formula, symmetry, case, theory, result
tetragonal SrRh2Sn2 intermetallic, #139, 119Sn Mössbauer resonance, DFT (r2SCAN), chemical isomer shift of tin relative to SnO2 or CaSnO3 1.80 mm/s; Sn Mössbauer ΔEQ -0.69 mm/s; Sn-site Vzz 8.32 ×10²¹ V/m²; asymmetry parameter of the electric field gradient at Sn 0.00
tetragonal SrTiPd6 intermetallic, #123, -, DFT (r2SCAN), absorptive part of the interband relative permittivity at 3 eV 18; absorptive part of the interband relative permittivity at 5 eV 7.4
KV(CO3)2, P-1, -, r²SCAN+U, electron density-of-states effective mass 7.6 m_e; electron effective density of states (Nc) at 300 K 5.2e+20 cm^-3; ΔE to next CB (same spin) 1.19 eV; hole effective mass mh* 22 m_e; mdh* 21 m_e; 300 K effective density of valence-band states NV 2.5e+21 cm^-3
cubic sodium europium rhodium hydride NaEuRhH6, #216, -, DFT (r2SCAN), ΔHf -0.57 eV per atom
orthorhombic ScPd6Au5 intermetallic, #71, -, DFT (r2SCAN), density of states at the Fermi level 0.27 per eV per atom
monoclinic rubidium thorium sulfide Rb2ThS3, #12, -, r²SCAN+rVV10 shifted to the HSE06 gap, refractive index in the long-wavelength limit 2.08; electronic dielectric constant 4.31; n(589 nm) 2.16; long-wavelength birefringence 0.064; birefringence at a wavelength of 589 nm 0.080; Abbe value 17
BaNi3Zn2, P6/mmm, -, DFT (r2SCAN), elastic tensor component C11 142 GPa; elastic tensor component C12 59.3 GPa; elastic tensor component C13 70.3 GPa; elastic tensor component C33 179 GPa; elastic tensor component C44 48.0 GPa
orthorhombic scandium nickel nitride Sc3NiN, #63, -, DFT (r2SCAN), dNN(Sc–N) 2.24 angstrom; dNN(Sc–Ni) 2.63 angstrom
rhombohedral BaNi6Al12 intermetallic, #166, -, DFT (r2SCAN), absorptive part of the interband relative permittivity at 0.5 eV 91; absorptive part of the interband relative permittivity at 0.75 eV 53; absorptive part of the interband relative permittivity at 1 eV 36; absorptive part of the interband relative permittivity at 1.25 eV 31; absorptive part of the interband relative permittivity at 1.5 eV 29; absorptive part of the interband relative permittivity at 2 eV 27
cubic TaW7 intermetallic, #229, -, DFT (r2SCAN), density of states at the Fermi level 0.36 per eV per atom
haydeeite (Cu3Mg(OH)6Cl2), -, -, r²SCAN+U+rVV10, average spin moment per Cu atom including induced moments 1 μ_B
monoclinic copper gallium fluoride CuGaF6, #12, -, hybrid DFT (HSE06), calculated minimum vertical gap between the valence and conduction bands 3.95 eV